Calculated properties

[DFT-PBEsol] CrMo2(110) surface (I4/mmm, tetragonal), 6.5 Å film (remark: doubtful): surface formation energy = 3.30 J/m²
[DFT (LDA)] CdHgSeTe(11-20) surface (P3m1, trigonal), 9.1 Å film (remark: doubtful: it includes the strain energy of another functional's geometry): surface formation energy = 0.25 J/m²
[EAM (force field)] AgCoCu(11-20) surface (P3m1, trigonal), 5.3 Å film (remark: not the ground state): surface formation energy = 1.42 J/m²
[PET-OMAD-S (machine-learned potential)] GeSc2SeTe3(010) surface (Imm2, orthorhombic), 5.9 Å film: surface formation energy = 0.25 J/m²
[vdW-DF-cx] CHf5N4(110) surface (I4/m, tetragonal), 10.2 Å film (remark: doubtful: it includes the strain energy of another functional's geometry): surface formation energy = 2.63 J/m²
[WC] face-centered cubic palladium(001) surface, 15.5 Å film (remark: doubtful: it includes the strain energy of another functional's geometry): surface formation energy = 1.90 J/m² [experimental value: Pd (fcc, Fm-3m): mean surface energy = 2.1 J/m²]
[DFT-r2SCAN] elemental iron (Fe) (Fm-3m, cubic), (001) facet, 3.4 Å film (remark: doubtful): surface formation energy = 3.57 J/m² [experimental value: Fe (phase not stated): mean surface energy = 2 J/m² (at elevated temperature)]
[PET-OMAD-S (machine-learned potential)] IrMo(11-20) surface (P-6m2, hexagonal), 4.1 Å film: surface formation energy = 3.03 J/m²
[PET-MAD-S 1.6 (machine-learned potential)] SbZr(001) surface (P213, cubic), 5.6 Å film: surface formation energy = 0.45 J/m²
[DFT-PBE] B2C2Y(101) surface (P4/mbm, tetragonal), 8.8 Å film (remark: doubtful: it includes the strain energy of another functional's geometry): surface formation energy = 1.98 J/m²
[DFT-PBEsol] B2 ruthenium monoaluminide(110) surface (Pm-3m, cubic), 8.4 Å film: surface formation energy = 2.53 J/m²
[PBEsol+D3(BJ)] In3P2Sb(010) surface (Imm2, orthorhombic), 12.9 Å film: surface formation energy = 0.95 J/m²